Calculated properties

When the second transition state for cleavage of the Ge–O bond in the GeO2 cluster model Ge(OH)3-OGe(OH)3 by OH⁻ in water (1 further explicit water, etchant at 1 mol/L, associative path; at this point: Ge-O breaks) is calculated with ωB97M-V/SMD//B3LYP-D4, the Ge-O Wiberg bond order (bond to the leaving group) is 0.14, the intrinsic atomic orbital partial charge on the central germanium atom is 1.75 e and the net atomic charge of the leaving O from IAO population analysis is -1.01 e.
We ran r2SCAN meta-GGA on the complex formed by a substitutional carbon impurity at the silicon site and a missing nitrogen atom in β-silicon nitride (3-fold Si-coordinated N site, mean distance 1.73 Å, total magnetic moment 1 μB for q = +2 and 0 μB for q = +1) (remark: one charge is never the lowest (negative U); one charge would lose its carrier to a band; from an extrapolated curve; such barriers missed their lab check, and real ones can be far lower) and found that its non-radiative electron-capture barrier by Marcus theory, starting from charge state +2 is 2.33 eV and its non-radiative hole-capture barrier by Marcus theory, starting from charge state +1 is 0.45 eV.
We ran harmonic transition-state theory on rev-vdW-DF2 on the reaction HCOOH* → CHOH* + O* on Ir(111) precovered with 1.9 (Cp) per nm² (1.61 nm² cell) (remark: this method missed its lab check on clean surfaces' barriers; the layer has a lower arrangement that the search missed; any barrier to entering the layer is left out) and found that its log10 γ (reaction probability per gas-phase collision with the surface, no blocking by the layer, 300 °C) is -6.2.
We ran HSE06 hybrid DFT on a substitutional calcium impurity at the indium site in ordered In0.25Al0.75P in P-43m (atomically ordered alloy) (remark: not converged with the cell's size; a lower state may be missing; not checked against measurements) and found that its zero-phonon line for electron capture in charge state 0 is 2.01 eV, its lattice relaxation energy for electron capture by the 0 charge state is 0.28 eV, its mean phonon energy ħω for electron capture at q = 0 is 34 meV, its S (Huang–Rhys, lower bound) for e⁻ capture at q = 0 is 8.3, its classical electron capture barrier for charge state 0 is 2.64 eV and its photoluminescence peak energy for radiative recombination of a conduction-band electron with the defect in charge state 0 is 1.73 eV.
We ran DFT (PBEsol) on the band of the rock of CH3 bonded to C (mixed with the twist of CH2 bonded to C and Ga; bend of OH bonded to Ga and Hf; 4 modes per cell) at the reacting site after the step O-H* + GaEt3 → O-GaEt2* + C2H6 on hydroxylated monoclinic HfO2(-111), with 2.3 terminal OH and 2.3 bridging OH per nm² (1.3 nm² cell) (remark: such values missed their lab check in r2SCAN+rVV10; the product may have lower forms) and found that its harmonic vibrational frequency (intensity-weighted average) is 923 cm^-1.
When the complex formed by a substitutional silicon impurity at the arsenic site and a missing gallium atom in zinc-blende gallium arsenide (total magnetic moment 1 μB for q = -1 and 0 μB for q = -2) is calculated with r2SCAN meta-GGA (remark: one charge is never the lowest (negative U); depends on the cell's size; this method missed its lab check), the (-/2-) level relative to the valence band maximum is 0.32 eV and the (-/2-) level's depth below the conduction band minimum is 0.64 eV.
When the reaction O-H* + BMe3 → O-BMe2* + CH4 (first ligand exchange) on hydroxylated α-Al2O3(0001) with 15.3 bridging OH per nm² (slab area 1.37 nm² per cell) is calculated with RPBE//r²SCAN+rVV10 (remark: r2SCAN+rVV10 missed its lab check on barriers), the activation energy Ea measured from the adsorbed state is 1.78 eV, the E(TS) − E(separated reactants) is 2.10 eV, the transition-state energy relative to the adsorbed products is 2.60 eV and the overall activation energy (maximum energy increase from any state to any later state, including desorption) is 2.10 eV.
When the band of the umbrella of CH3 bonded to Si (8 modes per cell) on α-cristobalite SiO2(101) with 4.9 Si-CH3 per nm² (supercell cross-section 1.6 nm²) is calculated with DFT (PBEsol) (remark: not checked against measurements; rough, from few k-points), the infrared intensity per cell, sum of the two in-plane polarizations is 48 km/mol.
We ran DD-r²SCAN on Mn on Ga's site next to S on N's site in wurtzite GaN in P63mc (net spin 3 μB at charge +2 and 4 μB at charge +1) (remark: the pair isn't bound at some charges; such barriers missed their lab check, and real ones can be far lower) and found that its classical hole trapping barrier from configuration-coordinate potential energy curves, defect charge +1 before capture is 0.00 eV and its non-radiative hole-capture barrier by Marcus theory, starting from charge state +1 is 0.00 eV.
When a substitutional cadmium impurity at the zirconium site in m-zirconia (total magnetic moment 1 μB for q = -1 and 0 μB for q = -2) is calculated with HSE06 hybrid DFT (remark: one charge is never the lowest (negative U); the carrier changes its orbital on the way; the host also self-traps holes; from an extrapolated curve; such barriers missed their lab check, and real ones can be far lower), the classical hole trapping barrier from configuration-coordinate potential energy curves, defect charge -2 before capture is 0.00 eV.
When gaseous Co(CO)(NO) (name: carbonyl(nitrosyl)cobalt) is calculated with G0W0@ωB97X-D3(BJ)//ωB97X-D3(BJ) (remark: not checked against measurements; spin-contaminated), the binding energy of occupied level 1, counted from the highest, with levels of like energy grouped is 7.8 eV, the binding energy of occupied level 2, counted from the highest, with levels of like energy grouped is 8.2 eV, the binding energy of occupied level 3, counted from the highest, with levels of like energy grouped is 8.5 eV, the binding energy of occupied level 4, counted from the highest, with levels of like energy grouped is 8.7 eV, the binding energy of occupied level 5, counted from the highest, with levels of like energy grouped is 8.9 eV and the binding energy of occupied level 6, counted from the highest, with levels of like energy grouped is 9.4 eV.
We ran rev-vdW-DF2 on r²SCAN+rVV10 geometries on Sr adatom on a free-standing 1T-HfSe2 monolayer with a nearest-neighbour Se divacancy across the layer, one vacancy in the top and one in the bottom face (remark: the same calculation in r2SCAN+rVV10 missed its lab check; the empty opening is metastable) and found that its −ΔE_ads at the most stable site, relative to the free atom is 2.80 eV, its transition-state energy relative to the isolated atom, for passage through the sheet is -1.39 eV, its relative energy of the deepest site (zero: adatom on pristine sheet) is 0.36 eV and its relative energy of the pass-through transition state (zero: adatom on pristine sheet) is 1.76 eV.